Simulation summary

[ωB97X-D3(BJ)] Si(NH2)(OCH3)3 + NH3 → Si(NH2)2(OCH3)2 + CH3OH (gas-phase protonolysis): H–O internuclear separation for the new bond in the second-listed product = 0.96 angstrom, MBO of the newly formed H–O bond in product 2 = 0.98